According to HSE06 hybrid DFT, the rubidium rhodium indium hydride Rb2RhInH6 [Fm-3m] has a formation energy of -0.23 eV/atom.
According to HSE06 hybrid DFT, double perovskite Ba2CdO6W has a formation energy of -2.42 eV/atom.
At the r2SCAN+rVV10 level, Be2Br3Cl2K [C2] shows a formation energy of -1.58 eV/atom.
At the r2SCAN+rVV10 level, the barium nitride Ba2N3 [P-1] shows a formation energy of -0.69 eV/atom.
According to r2SCAN+rVV10, the rubidium copper titanium sulfide Rb2Cu2TiS4 [P4_2/mcm] has a formation energy of -1.25 eV/atom.
At the r2SCAN+rVV10 level, K2Li2Be3F10 [Fdd2] shows a formation energy of -3.37 eV/atom.
At the r2SCAN+rVV10 level, B2NaNbO6 [Cc] shows a formation energy of -2.65 eV/atom.
According to r2SCAN meta-GGA, β-Li3O4Ta has a formation energy of -2.71 eV/atom.
At the r2SCAN+rVV10 level, GeK2O2 [P2_12_12_1] shows a formation energy of -1.63 eV/atom.
At the r2SCAN meta-GGA level, the mercury aluminum fluoride HgAlF4 [P-1] shows a formation energy of -3.00 eV/atom.
At the r2SCAN+rVV10 level, the rubidium aluminum selenide RbAlSe2 [C2/c] shows a formation energy of -1.34 eV/atom.
At the optB86b-vdW level, the thallium bismuth oxide Tl5BiO4 [P2/m] shows a formation energy of -0.75 eV/atom.
According to r2SCAN+U, melanostibite (FeMn2O6Sb) has a formation energy of -1.81 eV/atom.
At the r2SCAN+rVV10 level, CsAlBr4 [Pnma] shows a formation energy of -1.63 eV/atom.
According to r2SCAN meta-GGA, ScRh2Sn intermetallic [Fm-3m] has a formation energy of -0.92 eV/atom.
At the r2SCAN meta-GGA level, BeFHO [Pmn2_1] shows a formation energy of -2.41 eV/atom.